RuIrZn6 (space group Pmm2) / r2SCAN / formation enthalpy -0.20 eV atom⁻¹
Sc4NiAg3 (space group P4/mmm) / r2SCAN / formation enthalpy -0.30 eV atom⁻¹
BaLaAlO4 (space group P2_1/m) / r2SCAN / formation enthalpy -3.32 eV atom⁻¹
LaIrSiP (space group P4/nmm) / r2SCAN / formation enthalpy -1.31 eV atom⁻¹
Eu4Bi3 (space group I-43d) / r2SCAN+rVV10 / formation enthalpy -1.14 eV atom⁻¹
B2 AuZn (space group Pm-3m) / r2SCAN / formation enthalpy -0.22 eV atom⁻¹ [lab value: formation enthalpy = -0.239 eV/atom (298 K)]
La6Sn2TeSe3 (space group C2/m) / r2SCAN+rVV10 / formation enthalpy -1.76 eV atom⁻¹
Bi3AlMo2O12 (space group C2/c) / r2SCAN / formation enthalpy -2.00 eV atom⁻¹
BaCaMgSe3 (space group Cmcm) / r2SCAN+rVV10 / formation enthalpy -2.02 eV atom⁻¹
VCo7 (space group P-6m2) / r2SCAN / formation enthalpy 0.03 eV atom⁻¹
NiCu5Ga2 (space group P4/mmm) / r2SCAN / formation enthalpy -0.12 eV atom⁻¹
NaTlIn2Br4 (space group P2/m) / r2SCAN+rVV10 / formation enthalpy -0.99 eV atom⁻¹
Hf2V3Si4 (space group P2_1/c) / r2SCAN / formation enthalpy -0.80 eV atom⁻¹
K2NaInI6 (space group R3) / r2SCAN+rVV10 / formation enthalpy -1.18 eV atom⁻¹
FeNi2Rh (space group I-4m2) / r2SCAN / formation enthalpy -0.09 eV atom⁻¹
Ba3Zn2In3 (space group Cmcm) / r2SCAN / formation enthalpy -0.45 eV atom⁻¹
CaCeCuSe3 (space group Cmcm) / r2SCAN+rVV10 / formation enthalpy -1.72 eV atom⁻¹
ordered LaIn1.5Ga0.5 (space group Fmmm) / r2SCAN / formation enthalpy -0.67 eV atom⁻¹
Mg4Pd2In (space group P6_3/mmc) / r2SCAN / formation enthalpy -0.40 eV atom⁻¹
La3Au2 (space group I4/mmm) / r2SCAN / formation enthalpy -0.68 eV atom⁻¹
V7(PO4)6 (space group P-1) / r2SCAN+U / formation enthalpy -2.52 eV atom⁻¹
Pd4Zn3In (space group R-3m) / r2SCAN / formation enthalpy -0.56 eV atom⁻¹
Ca3Cu4 (space group Cmcm) / r2SCAN / formation enthalpy -0.10 eV atom⁻¹
RbK2TlCl4 (space group P2/m) / r2SCAN+rVV10 / formation enthalpy -2.01 eV atom⁻¹